First-principles data

When Ge-substituted rutile TiO2 (1 Ge_Ti per 8-f.u. cell) (stress-free, space group C2/m, the ideal rutile cell's axes a ≤ b, single domain at 0 K and fixed strain) is calculated with r2SCAN+rVV10 with PBEsol's Born charges and ε∞ (remark: this method missed its lab check; undoped rutile TiO2 comes out much too soft), the mean static permittivity is 136, the static permittivity along a is 127, the static permittivity along b is 127 and the static permittivity along c is 154.

When polar orthorhombic ZrO2 (space group 29) with a cation-site Ge fraction of 3.12% (stress-free, one quasi-random Zr31GeO64 cell) is calculated with PBEsol, the mean static permittivity (at fixed strain) is 26.7, the static permittivity along the long axis a (at fixed strain) is 22.3, the static permittivity along b (at fixed strain) is 29.3 and the static permittivity along the polar axis c (at fixed strain) is 28.5.

We ran LDA on polar orthorhombic Hf0.5Zr0.5O2 (space group 29) with a cation-site Ce fraction of 6.25% ((111) film at -2% biaxial strain, one quasi-random Hf15Zr15Ce2O64 cell) (remark: not checked against measurements) and found that its mean static permittivity (at fixed strain) is 23.3, its static permittivity normal to the film (at fixed strain) is 24.4, its mean optical permittivity is 5.51, its static permittivity along the long axis a (at fixed strain) is 20.2, its static permittivity along b (at fixed strain) is 24.8 and its static permittivity along the polar axis c (at fixed strain) is 24.8.

When t-HfO2:Ba (P42/nmc) with 3.12% Ba on the cation sublattice and 1.56% charge-compensating V_O on the O sublattice (clamped to the polar phase's (001) plane at 0% biaxial strain, in its own lowest orientation, one quasi-random Hf31BaO63 cell) is calculated with LDA (remark: the same calculation in r2SCAN+rVV10 missed its lab check; the tetragonal cell is distorted, and is tetragonal only on average), the mean static permittivity (at fixed strain) is 30.8, the static permittivity normal to the film (at fixed strain, with its fourfold axis in the film's plane) is 32.5, the lowest principal static permittivity (at fixed strain) is 24.3, the middle principal static permittivity (at fixed strain) is 32.2 and the highest principal static permittivity (at fixed strain) is 35.9.

When Ce-doped tetragonal ZrO2 (P42/nmc) with 6.25% of the cation sites substituted (clamped to the polar phase's (111) plane at +2% biaxial strain, in its own lowest orientation, one quasi-random Zr30Ce2O64 cell) is calculated with LDA (remark: the same calculation in r2SCAN+rVV10 missed its lab check; linear only in small fields), the mean static permittivity (at fixed strain) is 52.0, the static permittivity normal to the film (at fixed strain, with its fourfold axis at about 55° to the film's normal) is 30.6, the lowest principal static permittivity (at fixed strain) is 20.5, the middle principal static permittivity (at fixed strain) is 40.3 and the highest principal static permittivity (at fixed strain) is 95.3.

When a NaCl-type MgO–BeO superlattice with (110) orientation (1 and 1 cation planes in turn, stress-free, space group P21, pseudocubic axes a ≤ b, single domain at 0 K and fixed strain) is calculated with r2SCAN+rVV10 with PBEsol's Born charges and ε∞ (remark: not checked against measurements; the rock-salt cell is probably only metastable; r2SCAN+rVV10 misses the rise in permittivity seen in real (Be,Mg)O films), the mean static permittivity is 7.62, the static permittivity normal to the layers is 7.67, the static permittivity along a is 8.19, the static permittivity along b is 7.17 and the static permittivity along c is 7.51.

When polar orthorhombic (Pca21) HfO2 with Ca on 3.12% of the cation sites and compensating vacancies on 1.56% of the O sites ((001) film at +3% biaxial strain, one quasi-random Hf31CaO63 cell) is calculated with PBEsol (remark: not checked against measurements), the mean static permittivity (at fixed strain) is 27.0, the static permittivity normal to the film (at fixed strain) is 27.9, the mean optical permittivity is 5.04, the static permittivity along the long axis a (at fixed strain) is 21.8, the static permittivity along b (at fixed strain) is 31.4 and the static permittivity along the polar axis c (at fixed strain) is 27.9.

We ran LDA on polar o-HfO2 co-doped on the cation sublattice with Al (6.25%) and Ta (6.25%) ((001) film at -2% biaxial strain, one quasi-random Hf28Al2Ta2O64 cell) (remark: not checked against measurements) and found that its mean static permittivity (at fixed strain) is 20.4, its static permittivity normal to the film (at fixed strain) is 21.0, its mean optical permittivity is 5.17, its static permittivity along the long axis a (at fixed strain) is 18.2, its static permittivity along b (at fixed strain) is 22.1 and its static permittivity along the polar axis c (at fixed strain) is 21.0.